Computed values

Calculations on a Ga atom (bonded to 4 O; 2.73 Å from the defect) at an O vacancy (charge +2; the missing O was bonded to 1 In, 1 Ga and 1 Zn; nearest metals Zn at 2.4 Å, In at 2.5 Å, Ga at 2.7 Å, Zn at 3.0 Å and In at 3.2 Å) in low-density a-InGaZnO₄ (ρ = 5.53 g/cm³) with DFT-r2SCAN (remark: such values missed their lab check; a learned potential made the glass) yield a ⁷¹Ga NMR quadrupolar coupling parameter C_Q of 19.9 MHz and a quadrupolar asymmetry of 0.78.

Calculations on the band of the bend of OH bonded to two Al (the 2nd highest in wavenumber of 3 such; 2 modes per cell) at the reacting site before the step O-H* + O-HfCl3* → (O)2HfCl2* + HCl (earlier: HfCl4 binds at O-H and loses Cl as HCl) on hydroxylated α-Al2O3(0001), with 15.3 bridging OH per nm² (1.4 nm² cell) with DFT-PBEsol (remark: not checked against measurements) yield an IIR per cell (E ⊥ surface) of 49 km/mol.

Calculations on a Ga atom (bonded to 4 O at 1.82 to 1.92 Å) in a-In–Ga–Zn–O with cation ratio In:Ga:Zn = 2:2:1 (defect-free quenched configuration #5) with HSE06 on r2SCAN geometries (remark: such values missed their lab check; a learned potential made the glass) yield a ⁷¹Ga NMR quadrupolar coupling parameter C_Q of -20.3 MHz.

Calculations on a Ru atom (in C5H5Ru; bonded to 5 C, and to 2 N of the surface) of the adsorbed product of the step N-H* + RuCp2 → N-Ru(C5H5)* + CpH on β-Si₃N₄(0001) (6.0 NH₂/nm², 6.0 NH/nm²) (coverage 0.67 × 10¹⁴ cm⁻²) with HSE06 ΔSCF on r2SCAN+rVV10 geometries (remark: not checked against measurements; the product may have lower forms; less sure for a transition metal in a compound) yield a core-level Ru 3d5/2 binding-energy shift (relative to Ru bonded to 10 C in gaseous RuCp2) of -1.30 eV.

Calculations on the reaction Hf-O-H* + Zr(NMe2)4 → Hf-O-Zr(NMe2)3* + HNMe2 (next cycle's ligand exchange; following O-H* + HfCl4 → O-HfCl3* + HCl and then O-HfCl3* + H2O → O-HfCl2(OH)* + HCl and then O-HfCl2(OH)* + H2O → O-HfCl(OH)2* + HCl and then O-HfCl(OH)2* + H2O → O-Hf(OH)3* + HCl; the grafted Hf is bonded to one O and one OH of the surface) on hydroxylated α-cristobalite SiO₂(101) with 4.9 single silanols per nm² (periodic surface cell, 1.63 nm²) with transition-state theory on HSE06-D3(BJ)//r2SCAN+rVV10 (remark: r2SCAN+rVV10 missed its lab check on barriers; the products lie above the transition state) yield a log10 of the surface reaction rate constant in s⁻¹, starting from the adsorbed state, at 100 °C of 10.8, a log10 of the surface reaction rate constant in s⁻¹, starting from the adsorbed state, at 200 °C of 11.2, a log10 of the surface reaction rate constant in s⁻¹, starting from the adsorbed state, at 300 °C of 11.4 and a log10 of the surface reaction rate constant in s⁻¹, starting from the adsorbed state, at 400 °C of 11.6.

Calculations on O diffusion along the Σ3 (112)[1-10] symmetric tilt grain boundary in bcc Mo with RPBE (remark: the same calculation in r2SCAN missed its lab check) yield an Em(O_i) along [11̄0] of 0.85 eV and an Em(O_i) along [111̄] of 1.13 eV.

With r2SCAN+rVV10, we obtain for As-doped wurtzite Al₀.₆₇Sc₀.₃₃N (4.17% anion substitution) (zero stress, one Al₃₂Sc₁₆N₄₆As₂ special quasirandom structure (SQS)) a longitudinal bulk acoustic wave velocity along the c axis, open circuit of 8.93 km s⁻¹.

With transition-state theory on HSE06-D3(BJ)//r2SCAN+rVV10, we obtain for the reaction Ru(dmbd)(CO)3 → Ru(dmbd)(CO)2* + CO (Ru(dmbd)(CO)3 = tricarbonyl(2,3-dimethylbutadiene)ruthenium) on model native oxide of W: a-WO₃, 4.1 OH nm⁻² (surface cell area 1.46 nm², p = 10 Pa) (remark: r2SCAN+rVV10 missed its lab check on sticking probabilities; a lower path may exist; one patch of a glass that a learned potential made) an Arrhenius activation energy Ea with the adsorbed state as initial state, T = 250 °C of 1.50 eV, a log k (base 10, k in s⁻¹) for the surface reaction from the adsorbed state at 250 °C of -1.0, a log10 kr (reverse reaction, kr in s⁻¹) at 250 °C of 10.8 and a log10 γ (γ = reaction probability per collision) at 250 °C of -13.6.